DFT results

amorphous InGaZnO4, H atom (neighbours Zn at 1.73 Å (which has 4 O), In at 1.77 Å (4 O); nearest O at 2.38 and 2.48 Å) at an O vacancy with one H 2.7 Å away (charge -1; as H on metal; the missing O was bonded to 1 In and 2 Zn; the metals nearest to the vacant site are Zn at 1.2 Å, Zn at 1.8 Å, In at 2.3 Å, Ga at 2.9 Å and Ga at 2.9 Å); HSE06 on r2SCAN geometries (remark: such values missed their lab check, which had only other elements; a learned potential made the glass; metals trap two of the electrons, and in HSE06 such forms are almost never as stable as charge +1); C_Q(²H): 0.089 MHz; asymmetry parameter η of the electric field gradient tensor: 0.04
amorphous In-Ga-Zn oxide (In:Ga:Zn = 10:1:1), H atom (of a hydroxyl; nearest O at 0.972 and 2.38 Å; its O has In at 2.19 Å (which has 6 O), In at 2.39 Å (6 O), In at 2.42 Å (6 O)) at interstitial H (charge -1; as a hydroxyl; nearest metals In at 2.5 Å, In at 2.6 Å, In at 2.7 Å, In at 2.7 Å and In at 3.0 Å); HSE06 on r2SCAN geometries (remark: such values missed their lab check, which had only other elements; a learned potential made the glass; it may ionize in a larger cell; metals trap two of the electrons, and in HSE06 such forms are almost never as stable as charge +1; includes a lasting rearrangement of the glass); C_Q(²H): 0.285 MHz; asymmetry parameter η of the electric field gradient tensor: 0.05
amorphous In-Zn oxide (In:Zn = 5:1), H atom (neighbours In at 1.82 Å (which has 5 O), In at 1.90 Å (5 O); nearest O at 2.50 and 2.66 Å) at interstitial H (charge -1; as H on metal; nearest metals In at 1.8 Å, In at 1.9 Å, Zn at 2.2 Å, Zn at 3.5 Å and In at 3.5 Å); HSE06 on r2SCAN geometries (remark: such values missed their lab check, which had only other elements; a learned potential made the glass; usually not the lowest form at this charge); C_Q(²H): 0.066 MHz; asymmetry parameter η of the electric field gradient tensor: 0.27
amorphous In-Ga-O with In:Ga = 2:1, H atom (of a hydroxyl; nearest O at 0.981 and 1.80 Å; its O has In at 2.09 Å (which has 5 O), In at 2.12 Å (6 O)) at an O vacancy holding two H (charge +2; as one H on metal and a hydroxyl; the missing O was bonded to 2 In and 2 Ga; nearest metals Ga at 1.9 Å, In at 2.2 Å, In at 2.3 Å, Ga at 3.3 Å and Ga at 3.5 Å); r2SCAN meta-GGA (remark: such values missed their lab check, which had only other elements; a learned potential made the glass); C_Q(²H): 0.242 MHz; asymmetry parameter η of the electric field gradient tensor: 0.07